SbScY [P4/nmm, #129] | MACE-MPA-0 (machine-learned potential) | energy of formation: -0.88 eV/atom
CoTi₄Zn₃ (110) surface [P4/mmm, #123], 4.3 Å film | HSE (remark: doubtful: it includes the strain energy of another functional's geometry) | surface energy: 1.50 J/m2
Bi₂MgO₆ [P4₂/mnm, #136], Cr_Bi, 1 in 8 | r2SCAN+rVV10 | net spin moment of the cell: 1 μB | largest spin moment on one atom: 0.903 μB
Ru2IrSi3 [P4/mmm], neutral Ir vacancy, 24-atom cell, from the pure elements | HSE (remark: doubtful: it includes the strain energy of another functional's geometry) | defect formation energy: 0.43 eV